DFT results

1. Mn4Fe2GeSi (P-4m2), at 16 GPa: DFT (LDA) (remark: doubtful) net spin moment 0.5 Bohr magnetons per atom